bare Ru(0001) versus amorphous SiO2 with 4.1 OH per nm², initial uptake of bis(2,4-dimethylpentadienyl)ruthenium after the inhibitor acetylacetone (enol) (100 Pa; a layer with a one-molecule gap in each cell wherever it stays), precursor at 10 Pa by transition-state theory on rev-vdW-DF2//r²SCAN+rVV10 (no better than guessing on published processes) (remark: this method missed its lab check on sticking probabilities; first steps on ideal surfaces, not a film's selectivity; one patch of a glass that a learned potential made; the slab has a lower form; this approach missed its lab check on selectivity; uptake on Ru(0001) may be too high; uptake on SiO2 is rough) → log10(R_Ru(0001)/R_SiO₂) for uptake at 150 °C 6.2, log10(R_Ru(0001)/R_SiO₂) for uptake at 250 °C 4.4, log10(R_Ru(0001)/R_SiO₂) for uptake at 350 °C 3.5